{"formula": "CsWO3", "sg": "Pm-3m", "xc": "r2SCAN meta-GGA", "photon-energy span of the optically clear window above the lowest-lying plasmon mode [eV]": 1.10, "width of the hyperbolic energy window [eV]": 0.00, "metric chroma (C*)": 73, "L*": 45, "a* (+ red, − green)": 72, "b*": 14}
{"formula": "Na₂As", "sg": "P6̄2m", "xc": "r2SCAN meta-GGA", "photon-energy span of the optically clear window above the lowest-lying plasmon mode [eV]": 0.48, "width of the hyperbolic energy window [eV]": 2.52, "metric chroma (C*)": 2, "L*": 74, "a* (+ red, − green)": -1, "b*": 2}
{"formula": "SrCuAsH", "sg": "P4/nmm", "xc": "r2SCAN+rVV10", "photon-energy span of the optically clear window above the lowest-lying plasmon mode [eV]": 0.38, "width of the hyperbolic energy window [eV]": 0.31, "metric chroma (C*)": 6, "L*": 53, "a* (+ red, − green)": -5, "b*": -2}
{"formula": "KMoO₃", "sg": "Pm3̄m", "xc": "r2SCAN meta-GGA", "photon-energy span of the optically clear window above the lowest-lying plasmon mode [eV]": 1.18, "width of the hyperbolic energy window [eV]": 0.00, "metric chroma (C*)": 77, "L*": 53, "a* (+ red, − green)": 68, "b*": 35}
{"formula": "NaSn2N2", "sg": "R-3m", "xc": "r2SCAN+rVV10", "photon-energy span of the optically clear window above the lowest-lying plasmon mode [eV]": 0.66, "width of the hyperbolic energy window [eV]": 0.70, "metric chroma (C*)": 2, "L*": 65, "a* (+ red, − green)": -2, "b*": 1}
{"formula": "Sc₁₇CO₆N₁₀", "sg": "C2/m", "xc": "r2SCAN meta-GGA", "photon-energy span of the optically clear window above the lowest-lying plasmon mode [eV]": 0.40, "metric chroma (C*)": 26, "a* (+ red, − green)": 16, "smallest principal plasma frequency ħω_p [eV]": 3.92, "second-highest principal plasma energy divided by the highest": 0.82, "total solar absorptance of a smooth, flat surface [%]": 47}
{"formula": "BaCa8Pd", "sg": "P-31m", "xc": "r2SCAN meta-GGA", "photon-energy span of the optically clear window above the lowest-lying plasmon mode [eV]": 0.00, "width of the hyperbolic energy window [eV]": 0.00, "metric chroma (C*)": 12, "L*": 88, "a* (+ red, − green)": -3, "b*": 11}
{"formula": "Na2LuS2", "sg": "P-3m1", "xc": "r2SCAN meta-GGA", "photon-energy span of the optically clear window above the lowest-lying plasmon mode [eV]": 2.04, "width of the hyperbolic energy window [eV]": 1.00, "metric chroma (C*)": 14, "L*": 39, "a* (+ red, − green)": 1, "b*": -14}